First-principles data

We ran r2SCAN+U on gadolinium tungsten oxide (Gd₂W₃O₁₂) in Pbcn, #60 and found that its min. optical phonon freq. (Γ point) is 27 cm-1.
We ran phonons at Γ and the response to a field (r2SCAN+rVV10) on Bi3ScS6 in R-3 and found that its static dielectric constant εs (AMSET input) is 33.4 and its ħω_po is 30 meV.
We ran r2SCAN on Sc4SiSe3 in I4/mmm and found that its lowest principal value of ρe-ph at 300 K from r2SCAN with any correction for spin-orbit interaction is 19.70 uOhm cm.
We ran Meep, on r2SCAN on ScCu2Al in Fm-3m and found that its wire-grid extinction ratio (ER) at λ = 365 nm is 29.9 dB and its wire-grid polarizer transmittance at 365 nm is 65 %.
We ran PBEsol, with the gap widened to HSE06's on MgBeTe2 in I-42d and found that its high-frequency dielectric constant with the band gap corrected to the HSE06 value is 6.0 and its ε_static (Eg widened to the HSE06 value) is 8.3.
We ran r2SCAN on barium magnesium selenide (BaMg₂Se₃) in Immm, #71 and found that its high-frequency dielectric constant ε∞ is 5.24.
We ran PBE0 on scandium gallium oxide (ScGaO₃) in P6₃cm, #185 and found that its average volume per atom is 10.8 Å³/atom.
When D03 TaW₃ is calculated with revTPSS, the density ρ is 18.97 g/cm3 and the Fermi-level density of states is 0.42 per eV per atom.
We ran r2SCAN on intermetallic SrNiIn₄ in Cmcm, #63 and found that its density ρ is 7.14 g/cm3, its decomposition energy (negative if stable) is 16 meV per atom, its cohesive energy is 3.07 eV atom⁻¹ and its Fermi-level density of states is 0.37 per eV per atom.
When cobalt nickel copper germanide (CoNiCuGe₂) in Pmma, #51 is calculated with r2SCAN, at 300 K with vibrations, the mean atomic volume at T = 300 K (r²SCAN, lattice vibrations included) is 12.89 Å³/atom.
When perovskite CaCrO₃ is calculated with r2SCAN+U, the decomposition energy (negative if stable) is 47 meV per atom.
When RhSbSe in P213 is calculated with r2SCAN, the optical dielectric constant calculated with r2SCAN is 19.48.
When Hg₃GeO₄ in P1, #1 is calculated with r2SCAN, the high-frequency dielectric constant ε∞ is 4.90, the min. optical phonon freq. (Γ point) is 44 cm-1 and the maximum zone-center phonon frequency with LO-TO splitting is 799 cm-1.
We ran r2SCAN on rubidium lanthanum oxide (RbLaO₂) in R3̄m, #166 and found that its B0 is 71 GPa.
We ran G0W0 with the Wannier-Mott model (from r2SCAN) on wurtzite-derived Zn₂PN₃ (remark: with the binding by the Wannier-Mott model) and found that its lowest G₀W₀-BSE excitation energy at Q = 0 is 5.10 eV.
We ran r2SCAN on Ti3NbAl2 in P-3m1 and found that its density ρ is 4.85 g/cm3, its decomposition energy (negative if stable) is 1 meV per atom, its cohesive energy is 4.97 eV atom⁻¹ and its Fermi-level density of states is 0.98 per eV per atom.